monoclinic BaCuBSe3 [#12]
functional: DFT (LDA)
calculated band gap E_g: 0.8 eV

rhombohedral ordered Ga0.875Al0.125As0.875Sb0.125 [#160]
functional: DFT-PBEsol
bulk modulus: 66 GPa

Bi2SeSTe [Cm]
functional: rVV10
volume: 31 A^3/atom

CaGa2Sb2O7 [R32]
functional: DFT-PBEsol
volume: 16 A^3/atom